First-principles data

1. NiO (nickel oxide) (Fm3̄m, cubic): PBE density 6.73 g/cm³, cohesive energy 4.57 eV/atom; vs expt.: density 6.67 g/cm³ (slightly nickel-deficient), cohesive energy 915 kJ/mol (heats of formation)
2. Fe3GeH (Pm-3m): PBE volume 9.8 Å³/atom
3. Cs₂HgCl₄ (cesium mercury chloride) (I4/mmm, tetragonal): r2SCAN+rVV10 density 4.25 g/cm³, cohesive energy 2.82 eV/atom
4. Li₂CaGeO₄ (I4̄2m, tetragonal): HSE06 computed band gap 6.21 eV